DFT results

With r²SCAN, we obtain for SrAsP2 (space group C2/m) a net magnetic moment μ of 0.00 Bohr magnetons per atom. Calculations on Cr5B2P (space group I4/mcm, #140) with r²SCAN (remark: the magnetic order is undecided) yield a net magnetic moment μ of 0.51 Bohr magnetons per atom. Calculations on Ga3Mn2 (space group P4/m, #83) with r²SCAN yield a net magnetic moment μ of 0.00 Bohr magnetons per atom. With r²SCAN, we obtain for CuIrHf (space group Cmcm, #63) a net magnetic moment μ of 0.00 Bohr magnetons per atom. With r²SCAN, we obtain for Sc5NCl8 (space group C2/m, #12) a net magnetic moment μ of 0.02 Bohr magnetons per atom. With r²SCAN, we obtain for Ti2WGa (space group P4/mmm) a net magnetic moment μ of 0.00 Bohr magnetons per atom. With r2SCAN+rVV10, we obtain for Bi2Sb2Te3 (space group R-3m, #166) a net magnetic moment μ of 0.00 Bohr magnetons per atom. Calculations on Zn2PdCa3 (space group Pnma, #62) with r²SCAN yield a net magnetic moment μ of 0.00 Bohr magnetons per atom. Calculations on WSn2O5 (space group P21/c, #14) with r2SCAN+rVV10 yield a net magnetic moment μ of 0.00 Bohr magnetons per atom. With r2SCAN+rVV10, we obtain for Ta6Mg4O19 (space group I23, #197) a net magnetic moment μ of 0.00 Bohr magnetons per atom. With r2SCAN+U, we obtain for CdPt3O6 (space group Cmmm) a net magnetic moment μ of 0.00 Bohr magnetons per atom. With r²SCAN, we obtain for Ti3PbO (space group Cmcm) a net magnetic moment μ of 0.00 Bohr magnetons per atom. With r2SCAN+rVV10, we obtain for Ba2Sb (space group Fm-3m) a net magnetic moment μ of 0.00 Bohr magnetons per atom. Calculations on Pd3Ge2 (space group Cmcm, #63) with r2SCAN+rVV10 yield a net magnetic moment μ of 0.00 Bohr magnetons per atom. With r²SCAN, we obtain for BaGe2P2 (space group P42mc, #105) a net magnetic moment μ of 0.00 Bohr magnetons per atom. With r²SCAN, we obtain for Ti4MoN4 (space group I4/m) a net magnetic moment μ of 0.00 Bohr magnetons per atom.